Calculated properties

ferroelectric LiTaO3, C on the Li site (C_Li)
functional: r2SCAN with HSE06 band edges
zero-phonon transition energy for hole capture by the q = +1 defect: 3.74 eV
lattice relaxation energy for hole capture by the +1 charge state: 3.12 eV
avg. phonon energy (h⁺ capture at q = +1): 20 meV
lower bound on the electron–phonon coupling strength (Huang–Rhys S) for hole capture at defect charge +1: 152.8
classical barrier ΔEb for non-radiative hole capture in the +1 charge state: 0.03 eV

CaF2 [Fm-3m], Hf on Ca's site
functional: DD-RSH-CAM
zero-phonon transition energy for hole capture by the q = +1 defect: 9.80 eV
lattice relaxation energy for hole capture by the +1 charge state: 1.67 eV
avg. phonon energy (h⁺ capture at q = +1): 57 meV
lower bound on the electron–phonon coupling strength (Huang–Rhys S) for hole capture at defect charge +1: 29.4
classical barrier ΔEb for non-radiative hole capture in the +1 charge state: 9.87 eV
peak photon energy emitted if hole capture by the +1 charge state is radiative: 8.12 eV

polar orthorhombic ZrO2, Pt in an interstitial position (Pt_i)
functional: r2SCAN with HSE06 band edges
remark: a lower state may be missing
ZPL energy for electron capture by the +1 charge state: 2.75 eV
Franck–Condon shift for electron capture at charge +1: 1.33 eV
mean phonon energy ħω for electron capture at q = +1: 55 meV
lower bound on the HR factor for electron capture at charge +1: 24.3
classical NMP barrier (e⁻ capture, initial charge state +1): 0.38 eV
PL band width W(300 K) for electron capture by the +1 state: 0.72 eV

rhombohedral BaTiO3 [R3m], Cr in an interstitial position (Cr_i)
functional: DD-RSH-CAM
remark: a lower state may be missing; this method missed its lab check on levels
ZPL energy for electron capture by the +3 charge state: 3.24 eV
Franck–Condon shift for electron capture at charge +3: 1.09 eV
mean phonon energy ħω for electron capture at q = +3: 79 meV
lower bound on the HR factor for electron capture at charge +3: 13.9
classical NMP barrier (e⁻ capture, initial charge state +3): 1.05 eV
peak emission energy Eem for electron capture at charge +3 (if radiative): 2.14 eV

YAl3N4 [Cm], Cu on Y's site, an ordered alloy
functional: r2SCAN with HSE06 band edges
remark: this method missed its lab check on levels
ZPL energy for electron capture by the 0 charge state: 1.91 eV
Franck–Condon shift for electron capture at charge 0: 0.42 eV
mean phonon energy ħω for electron capture at q = 0: 74 meV
lower bound on the HR factor for electron capture at charge 0: 5.7
classical NMP barrier (e⁻ capture, initial charge state 0): 1.31 eV
PL band width W(300 K) for electron capture by the 0 state: 0.44 eV

cassiterite (SnO2), Se on the O site (Se_O)
functional: r2SCAN with HSE06 band edges
zero-phonon transition energy for hole capture by the q = 0 defect: 1.50 eV
lattice relaxation energy for hole capture by the 0 charge state: 0.64 eV
avg. phonon energy (h⁺ capture at q = 0): 48 meV
lower bound on the electron–phonon coupling strength (Huang–Rhys S) for hole capture at defect charge 0: 13.2
classical barrier ΔEb for non-radiative hole capture in the 0 charge state: 0.30 eV
full width at half maximum of the emission band at 300 K for hole capture at charge 0: 0.48 eV

zinc-blende GeSi [F-43m], Rh on the Ge site (Rh_Ge)
functional: DD-RSH-CAM
remark: not converged with the cell's size
zero-phonon transition energy for hole capture by the q = -1 defect: 0.67 eV
lattice relaxation energy for hole capture by the -1 charge state: 0.29 eV
avg. phonon energy (h⁺ capture at q = -1): 28 meV
lower bound on the electron–phonon coupling strength (Huang–Rhys S) for hole capture at defect charge -1: 10.2
classical barrier ΔEb for non-radiative hole capture in the -1 charge state: 0.13 eV
peak photon energy emitted if hole capture by the -1 charge state is radiative: 0.38 eV

AlSb [F-43m], N on Sb's site
functional: HSE
zero-phonon transition energy for hole capture by the q = -1 defect: 1.32 eV

cubic Sc2O3 [Ia-3], Cl on O's site
functional: DD-RSH-CAM
remark: this method missed its lab check on levels
zero-phonon transition energy for hole capture by the q = 0 defect: 6.03 eV
lattice relaxation energy for hole capture by the 0 charge state: 1.24 eV
avg. phonon energy (h⁺ capture at q = 0): 64 meV
lower bound on the electron–phonon coupling strength (Huang–Rhys S) for hole capture at defect charge 0: 19.4
classical barrier ΔEb for non-radiative hole capture in the 0 charge state: 4.65 eV
peak photon energy emitted if hole capture by the 0 charge state is radiative: 4.79 eV

2H-WSe2 [P63/mmc], Re on the W site (Re_W)
functional: DD-RSH-CAM
zero-phonon transition energy for hole capture by the q = 0 defect: 1.02 eV
lattice relaxation energy for hole capture by the 0 charge state: 0.26 eV
avg. phonon energy (h⁺ capture at q = 0): 17 meV
lower bound on the electron–phonon coupling strength (Huang–Rhys S) for hole capture at defect charge 0: 15.3
classical barrier ΔEb for non-radiative hole capture in the 0 charge state: 0.56 eV
peak photon energy emitted if hole capture by the 0 charge state is radiative: 0.76 eV

HfZrO4 [P21], Ti on the Hf site (Ti_Hf), an ordered alloy
functional: HSE
remark: this method missed its lab check on levels
zero-phonon transition energy for hole capture by the q = -1 defect: 3.72 eV
lattice relaxation energy for hole capture by the -1 charge state: 1.03 eV
avg. phonon energy (h⁺ capture at q = -1): 70 meV
lower bound on the electron–phonon coupling strength (Huang–Rhys S) for hole capture at defect charge -1: 14.8
classical barrier ΔEb for non-radiative hole capture in the -1 charge state: 1.74 eV
peak photon energy emitted if hole capture by the -1 charge state is radiative: 2.68 eV

Si, Mn at a substitutional site (Mn_Si)
functional: DD-RSH-CAM
remark: this method missed its lab check on levels
zero-phonon transition energy for hole capture by the q = -1 defect: 0.68 eV
lattice relaxation energy for hole capture by the -1 charge state: 0.11 eV
avg. phonon energy (h⁺ capture at q = -1): 42 meV
lower bound on the electron–phonon coupling strength (Huang–Rhys S) for hole capture at defect charge -1: 2.7
classical barrier ΔEb for non-radiative hole capture in the -1 charge state: 0.70 eV
peak photon energy emitted if hole capture by the -1 charge state is radiative: 0.57 eV